Compound & Space group & Case & Method & Remark & Result \\
\hline
adsorbate-free Al(111) & - & O atom (bonded to 2 O, and to Al of the surface) of intact adsorbed O3, adsorption density 0.91 nm⁻² & RPBE ΔSCF on r2SCAN+rVV10 geometries & its lab check passed, but had no case like this; at best metastable, as a reacted form is lower & Fermi-referenced O 1s XPS binding energy calibrated to a single measured peak 533.35 eV \\
C at the Σ11 [1$\bar{1}$0] symmetric tilt grain boundary with (113) boundary plane in fcc Ir & - & at interstitial sites, 8.16 atoms nm⁻² of solute & PBEsol + Landauer transport & the same calculation in r2SCAN missed its lab check on pure metals' clean boundaries & change in specific resistance relative to the clean grain boundary 0.379 fΩ m²; areal resistance 0.661 fΩ m²; mean electron reflectance 57.5 %; ballistic Landauer conductance per unit area 0.8698 ×10¹⁵ S/m² \\
InGaZnO$_4$ (amorphous, low density, 5.53 g/cm³) & - & Zn atom (bonded to 4 O; 2.16 Å from the defect) at an O vacancy (charge 0; the missing O was bonded to 1 In, 1 Ga and 1 Zn; nearest metals Zn at 2.2 Å, In at 2.2 Å, Ga at 2.6 Å, Zn at 3.2 Å and Zn at 3.3 Å) & DFT-r2SCAN & such values missed their lab check; a learned potential made the glass; it may ionize in a larger cell & C_Q(⁶⁷Zn) -32.8 MHz; asymmetry parameter of the nuclear quadrupole interaction 0.64 \\
a free-standing (111) film of 4 cation layers cut from non-polar orthorhombic (Pbcn) ZrO2 & - & indexed on a 5.0 × 5.6 × 5.2 Å cell, bare & r2SCAN on r2SCAN+rVV10 geometries & not checked against measurements & E(parent bulk) − E(monoclinic P21/c bulk) 125.9 meV per cation \\
α-cristobalite SiO$_2$(101) featuring 4.9 non-geminal silanols per nm², after Cl-for-OH exchange of 0.6 per nm² & - & 1.63 nm^2 surface supercell & r2SCAN+rVV10 & - & mean net atomic charge (Bader) before modification, surface Si that gains 1 added Cl neighbors 3.35 e; mean atoms-in-molecules (AIM) Bader charge after the modification for surface Si having 1 added Cl in its coordination shell 3.30 e; initial mean bond distance to back-bonded O neighbors, intact bonds, for surface Si that takes up 1 added Cl 1.617 Å; mean interatomic distance along intact Si–O back bonds in the modified surface, for surface Si binding 1 added Cl 1.608 Å \\
COS/H(1 ML, fcc)/Ru(0001) & - & adsorbed without dissociation, 0.99/nm² & rev-vdW-DF2 & not checked against measurements; partly dissociated, with a bond stretched by over 18%; at best metastable, as a reacted form is lower in r2SCAN+rVV10 & adsorption energy, defined as E(adsorbate/surface) − E(surface) − E(free adsorbate) -0.22 eV \\
gas-phase dissociative ionization e⁻ + ZrCl3(NEt2) → ZrCl3 + NEt2⁺ (rearranged) + 2 e⁻ & - & - & r2SCAN-D4//ωB97X-D3(BJ) & not checked against measurements & thermodynamic energy threshold E$_{thr}$ at 0 K 8.96 eV \\
the gas-phase dissociation RuMeF2 → RuMeF + F & - & - & B2GP-PLYP-D3(BJ)//ωB97X-D3(BJ) & not checked against measurements & bond dissociation energy at 0 K 4.68 eV \\
one Mn atom on a free-standing trigonal-prismatic (1H) TaS$_2$ monolayer missing one S atom from its upper face & - & - & r2SCAN+rVV10 on rev-vdW-DF2 geometries & this method missed its lab check; noisy, as this method makes the sheet falsely magnetic & binding energy at the most stable site, relative to the free atom (positive = bound) 3.07 eV; relative energy of the permeation transition state (reference: isolated atom) -0.08 eV; most favourable site energy, adatom on the perfect sheet taken as zero 0.28 eV; energy difference between the penetration transition state and an adatom on the pristine sheet, positive if the transition state is higher 3.27 eV \\
the reaction CHCHCHC* → CCHCHC* + H* on Mo(110) & - & - & RPBE//rev-vdW-DF2 & not checked against measurements & reaction energy at infinite separation of the adsorbed species -0.31 eV \\
Al at an Zr site in a-Ni$_{50}$Zr$_{50}$ & - & mean value over the sites sampled & PBEsol on r2SCAN geometries & not checked against measurements; a learned potential made the glass; some hops differ from the host atom's; only 2 sites gave a value; sites were chosen for an easy hop of the host's atom & energy gained on bringing a Zr vacancy from far away to a neighbouring site -0.08 eV \\
transition state for Cl penetration into the Al-terminated RuAl(100) surface & - & θ_Cl = 1.4 atoms/nm², between the lowest surface minimum and the lowest subsurface minimum at depth ≤ 2.15 Å & rev-vdW-DF2 & the saddle leads to a state with a displaced host atom & lower frequency of the two Cl modes orthogonal to the reaction coordinate in a rigid host 302 1/cm; higher frequency of the two Cl modes orthogonal to the reaction coordinate in a rigid host 335 1/cm \\
gaseous GeH3I⁻ & - & doublet, anion of: iodogermane & ωB97X-D3(BJ) & - & E$_{ZPE}$ 0.557 eV; lowest harmonic wavenumber ν̃_min 97 1/cm; highest harmonic frequency 2024 1/cm \\
MoSi2 & - & (3 2 -1) surface, C11b structure, unreconstructed, vicinal to (110), second lowest-energy edge termination in PBEsol at midway chemical potentials, whose least coordinated atom is Si with 5 neighbours, with 1 more Si atom per period than the crystal and its terraces would have & RPBE on rescaled PBEsol geometries & not checked against measurements & surface energy (chemical potentials midway between the pure elements' limits) 2.2 J m-2 \\
bixbyite In2O3 & Ia-3 & Re on In's site, on the 24d site with 6 O neighbours at a mean 2.19 Å & DD-RSH-CAM & a lower state may be missing & zero-phonon line (ZPL) for hole capture at q = +2 2.11 eV; Franck–Condon shift for hole capture at charge +2 1.16 eV; mean energy of the phonons coupled to hole capture by a centre of charge +2 72 meV; lower-bound Huang-Rhys factor for capture of a hole by the defect with charge +2 16.2; classical NMP hole-capture barrier (initial charge state +2) 0.20 eV; peak photon energy emitted if hole capture by the +2 charge state is radiative 0.96 eV \\
clean Si(001)-2×1, calculated in a cell of four dimers & - & reaction Ge2H6(g) → GeH3* + GeH3* (dissociative adsorption; the two halves go to facing atoms of two dimer rows) at whichever two nearby dimer atoms give the lowest path (bare Si and bare Si), periodic surface cell, 1.18 nm² & rev-vdW-DF2//r2SCAN+rVV10 & not checked against measurements; a state with two lone dangling bonds may have a lower, spin-polarized form; its electronic state is in doubt & reaction energy relative to the separated reactants -1.83 eV \\
beta-Si$_3$N$_4$ & - & Bi dopant on a Si site, spin state with total moment 1 μB for defect charge 0 and 0 μB for defect charge -1, metastable form of the defect at charge -1 & HISS & one charge is never the lowest (negative U); such values missed their lab check & reorganization energy in charge state 0, from the optimized geometry of charge state -1 0.96 eV; S$_{HR}$ in charge state 0, from the geometry of charge state -1 33; ħΩ (charge 0, 0/-1 configuration coordinate) 24 meV; reorganization energy in charge state -1, from the optimized geometry of charge state 0 0.94 eV; S$_{HR}$ in charge state -1, from the geometry of charge state 0 29; ħΩ (charge -1, 0/-1 configuration coordinate) 27 meV \\
cation-codoped polar orthorhombic ZrO$_2$ containing Al (3.12% of cation sites) and Ta (3.12% of cation sites) & - & stress-free, one Zr$_{30}$AlTaO$_{64}$ SQS, homogeneous ferroelectric reversal along the tetragonal-mediated path & r2SCAN+rVV10 & this method missed its lab check; real films switch at far lower fields & intrinsic coercive field for forward switching, from the steepest slope of the energy path 7.9 MV/cm; backward-switching intrinsic E$_c$, from the steepest gradient of the energy–polarization path 9.2 MV/cm \\
O$_2$ adsorbed on the Al/Co termination of CoAl(110) & - & - & detailed balance with unit sticking on RPBE//rev-vdW-DF2 & the same calculation in rev-vdW-DF2 missed its lab check on binding energies; some starts fell apart, so it may be short-lived & log10 of the thermal desorption rate constant k$_{des}$ in s⁻¹ at 200 °C 1.9; log10 of the thermal desorption rate constant k$_{des}$ in s⁻¹ at 300 °C 4.4; log10 of the thermal desorption rate constant k$_{des}$ in s⁻¹ at 400 °C 6.1 \\
AlN(0001) with three NH$_2$ and one NH$_3$ per four surface Al atoms & - & reaction N-H* + MoO2Cl2 → N-MoO2Cl* + HCl, simulation cell cross-section 1.00 nm² & rev-vdW-DF2//r2SCAN+rVV10 & not checked against measurements; other bonds change too; the polar slab has an unscreened field & reaction energy from the separated reactants to the separated products -0.18 eV \\
[Fe(C$_6$H$_5$O$_7$)(OH)(H$_2$O)$_2$]⁻(aq) & - & octahedral, sextet, ligand bound by 1 alcohol O and 2 carboxyl O, protonated at carboxyl O; ligand, in any protonation state: citrate & B3LYP-D4/C-PCM with 12 explicit outer waters & - & mean bond length from Fe to the ligand's alcohol O 1.961 Å; average bond distance between Fe and the carboxyl O of the ligand 2.080 Å; average Fe–O(hydroxide) bond length 1.929 Å; average Fe–OH₂ bond length 2.096 Å; n$_{HB}$ donated to outer-shell waters 5; count of accepted hydrogen bonds from outer-sphere water 7 \\
AlLi & Fd$\bar{3}$m & Al_Li-V_Li pair & DFT-r2SCAN & not checked against measurements & pair binding energy for Li vacancy and Al on Li's site (energy released on pairing) 0.05 eV \\
bare TiN(100) surface relative to an amorphous Si$_3$N$_4$ surface with NH$_2$ and NH densities of 4.3 and 4.3 nm⁻² & - & initial uptake of bis(ethylcyclopentadienyl)ruthenium after the inhibitor thiophene (100 Pa; a layer with a one-molecule gap in each cell wherever it stays), at 10 Pa precursor & transition-state theory on optB88-vdW//r2SCAN+rVV10 (no better than guessing on published processes) & r2SCAN+rVV10 missed its lab check on sticking probabilities; first steps on ideal surfaces, not a film's selectivity; one patch of a glass that a learned potential made; the limits are for a further step that takes 1 s or no time; the slab has a lower form; this approach missed its lab check on selectivity & lower limit of log10(uptake rate on TiN(100) / uptake rate on Si$_3$N$_4$) at 150 °C 14.2; lower limit of log10(uptake rate on TiN(100) / uptake rate on Si$_3$N$_4$) at 250 °C 11.6; lower limit of log10(uptake rate on TiN(100) / uptake rate on Si$_3$N$_4$) at 350 °C 9.8; upper estimate of the log10 relative uptake rate, TiN (100) versus Si$_3$N$_4$, at 150 °C 17.1; upper estimate of the log10 relative uptake rate, TiN (100) versus Si$_3$N$_4$, at 250 °C 13.9; upper estimate of the log10 relative uptake rate, TiN (100) versus Si$_3$N$_4$, at 350 °C 11.8 \\
amorphous HfO2 with 6.7 OH per nm² & - & benzenethiol adsorbed, 1.19 nm² cell & transition-state theory on ωB97M-V//r2SCAN+rVV10 & not checked against measurements; one patch of a glass that a learned potential made & Arrhenius activation energy for molecular desorption (250 °C) 0.98 eV; log10 k$_{des}$ (k$_{des}$ in s⁻¹) for desorption of the intact molecule at 150 °C 5.9; log10 k$_{des}$ (k$_{des}$ in s⁻¹) for desorption of the intact molecule at 250 °C 8.1; log10 k$_{des}$ (k$_{des}$ in s⁻¹) for desorption of the intact molecule at 350 °C 9.6; log10 k$_{des}$ (k$_{des}$ in s⁻¹) for desorption of the intact molecule at 450 °C 10.7 \\
O vacancy in the vicinity of the a-InGaZnO$_4$/a-SiO$_2$ interface & - & with the Fermi level at the a-InGaZnO$_4$ VBM and O$_2$ molecules as reference state, 4.2 Å into a-InGaZnO$_4$ from interface 1, bonds to 1 gallium and 2 indium & DFT-HSE06 & one site in one model; not converged with the cell's size; not checked against measurements & E^f (q = 0) 3.27 eV \\
formation of [SiF$_2$(OH)$_3$]⁻ and H$_2$O from [SiF(OH)$_4$]⁻ and HF in aqueous media & - & - & PBE0-D3(BJ)/SMD//B3LYP-D4 with 12 explicit outer waters & not checked against measurements, and ωB97M-V/SMD's mean absolute error on binding constants is 1.8 log units & log10(K$_{eq}$) at T = 25 °C 5.6 \\
gas-phase dissociative ionization e⁻ + RhCp2 → RhCp + Cp⁺ + 2 e⁻ & - & - & r2SCAN-D4//ωB97X-D3(BJ) & not checked against measurements & thermodynamic energy threshold E$_{thr}$ at 0 K 12.04 eV \\
gaseous NbF4 & - & name: niobium tetrafluoride & ωB97X-D3(BJ) & - & Nb–F distance (center to ligand) 1.863 Å; smallest F–Nb–F bond angle 100 degrees; largest fluorine–niobium–fluorine bond angle 130 degrees \\
N dangling bond bonded to two Si, close to the interface of Si$_3$N$_4$ on (001) Si & - & 4.4 Å into the amorphous Si3N4 from interface 1, total charge 0, reaction: N• + H2 → N-H + H & r2SCAN+rVV10 + transition-state theory with a kT/h prefactor & one path at one site in one model; the products have a lower arrangement; not checked against measurements & log10 of the ZPE-corrected reverse rate constant in s⁻¹ at 125 °C 8.7; log10 of the ZPE-corrected reverse rate constant in s⁻¹ at 400 °C 10.6 \\
clean (010)-oriented NiSi surface (Pnma convention, b shorter than a and c) & - & surface Si atom (bonded to 4 Ni and Si, and to O of the adsorbate; 0.1 Å above the adsorbate-free surface's top heavy atom) beside intact adsorbed CF3COOH, adsorption density 0.89 nm⁻² & RPBE ΔSCF on r2SCAN+rVV10 geometries & its lab check passed, but had no case like this; the thin slab distorts; the surface is metastable, as it has a lower form; at best metastable, as a reacted form is lower & Fermi-referenced Si 2p3/2 XPS binding energy calibrated to a single measured peak 99.99 eV; XPS chemical shift of Si 2p3/2 from the substrate component 0.32 eV \\
an N vacancy near the interface of SiO2 on GaN(1-100) & - & 4.4 Å into the GaN from interface 2, at a site bonded to 4 Ga & HISS & one site in one model; the same calculation in HSE06 missed its lab check & (+3/+1) charge transition level above the VBM of GaN 0.71 eV; (+1/0) charge transition level above the VBM of GaN 3.44 eV; (0/-1) charge transition level above the VBM of GaN 3.62 eV \\
gaseous AlCl2(Me-amd) & - & name: dichloro(N,N'-dimethylacetamidinato)aluminium & ωB97M-V//ωB97X-D3(BJ) & the ion is at best metastable & RMS radius of the excess-electron orbital in the relaxed anion 2.0 Å \\